{"compound": "MnFeAl₂", "space_group": "I4̄m2, no. 119", "system": "(100)-oriented surface, slab thickness = 5.4 Å", "method": "r2SCAN", "remark": "doubtful: it includes the strain energy of another functional's geometry", "surface formation energy [J/m2]": 1.9}
{"compound": "Ti₂TaCo₃", "space_group": "Imma, no. 74", "system": "(001)-oriented surface, slab thickness = 11.8 Å", "method": "HSE06", "remark": "doubtful: it includes the strain energy of another functional's geometry", "surface formation energy [J/m2]": 2.7}
{"compound": "Li₂CaAg₂As₂", "space_group": "R3̄m, no. 166", "system": "(101̄1)-oriented surface, slab thickness = 11.2 Å", "method": "PBEsol", "surface formation energy [J/m2]": 1.0}
{"compound": "KCdAs", "space_group": "P4/nmm, no. 129", "system": "(100)-oriented surface, slab thickness = 11.3 Å", "method": "PET-OMat-S (machine-learned potential)", "surface formation energy [J/m2]": 0.4}
{"compound": "CsBi₂F₇", "space_group": "Cmmm, no. 65", "system": "(100)-oriented surface, slab thickness = 10.9 Å", "method": "HISS", "remark": "doubtful: it includes the strain energy of another functional's geometry", "surface formation energy [J/m2]": 0.2}
{"compound": "SrPtGa₃", "space_group": "I4mm, no. 107", "system": "(100)-oriented surface, slab thickness = 6.5 Å", "method": "r²SCAN+SOC", "remark": "doubtful: it includes the strain energy of another functional's geometry", "surface formation energy [J/m2]": 1.0}
{"compound": "CsLiI₂", "space_group": "Immm, no. 71", "system": "(100)-oriented surface, slab thickness = 11.7 Å", "method": "PET-OMat-S (machine-learned potential)", "surface formation energy [J/m2]": 0.1}
{"compound": "Cs₂Rb₂OAt₂", "space_group": "I4/mmm, no. 139", "system": "(100)-oriented surface, slab thickness = 5.7 Å", "method": "r²SCAN+D4", "surface formation energy [J/m2]": 0.2}
{"compound": "RbScHgBr₆", "space_group": "P312, no. 149", "system": "(112̄0)-oriented surface, slab thickness = 3.5 Å", "method": "PBEsol", "surface formation energy [J/m2]": 0.1}
{"compound": "Pb5SnTe6", "space_group": "C2/m", "system": "(010) surface, 20.4 Å film", "method": "HSE06", "remark": "doubtful: it includes the strain energy of another functional's geometry", "surface formation energy [J/m2]": 0.3}
{"compound": "ZnInAsTe", "space_group": "R3m", "system": "(11-20) surface, 4.3 Å film", "method": "PBEsol", "surface formation energy [J/m2]": 0.4}
{"compound": "AlB2-type HfB₂", "space_group": "P6/mmm, no. 191", "system": "(101̄1)-oriented surface, slab thickness = 14.9 Å", "method": "PET-OMat-S (machine-learned potential)", "surface formation energy [J/m2]": 2.7}